Calculated properties

Within HSE, MnPtSeS3 (space group No. 8) is found to have a largest local magnetic moment (spin contribution) of 3.552 Bohr magnetons. NiCO5 (space group No. 1) (up-down-up-down spin configuration) was studied in r2SCAN+rVV10, where its largest local magnetic moment (spin contribution) equals 1.482 Bohr magnetons and its energy relative to the FM-initialized state equals 0.407 meV per Ni atom. Within HISS, vanadium monoselenide (space group No. 194) ((10-10) in-plane biaxial strain of +1.2%) (remark: not the ground state) is found to have a largest local magnetic moment (spin contribution) of 2.756 Bohr magnetons. Within HSE, Mg5Mn2Se3Te4 (space group No. 160) is found to have a largest local magnetic moment (spin contribution) of 4.514 Bohr magnetons.